binary-encounter-Bethe (BEB) theory on Hartree-Fock orbitals with an ωB97M-V threshold gives gaseous MnI(CO)2 (name: dicarbonyliodomanganese) (remark: not checked against measurements; Hartree-Fock's electronic state may differ from DFT's) a total EI cross section (8 eV) of 0.0604 Å², a total EI cross section (10 eV) of 0.439 Å², a total EI cross section (12 eV) of 1.69 Å², a total EI cross section (15 eV) of 3.50 Å², a total EI cross section (20 eV) of 5.94 Å² and a total EI cross section (30 eV) of 9.67 Å². HSE06 predicts that interstitial Ti in ZrO2 (Pca21) (with the pure elements as reservoirs) (remark: a lower state may be missing; a hybrid suits this metal reservoir poorly; not checked against measurements) has a formation energy at the VBM for charge state 0 of 3.32 eV. r2SCAN-D4//ωB97X-D3(BJ) predicts that the gas-phase ligand exchange Cu(acac)2 + AlH(CH3)2 → CuH(acac) + Al(acac)(CH3)2 (acac: acetylacetonate) (remark: not checked against measurements) has an enthalpy of reaction at 298 K of -109.5 kJ mol⁻¹. r2SCAN+rVV10//rev-vdW-DF2 gives the reaction N(CH3)2* + HI* → HN(CH3)2* + I* on W(110) (remark: not checked against measurements) a surface reaction energy ΔE, each adsorbate in its own cell of -1.79 eV.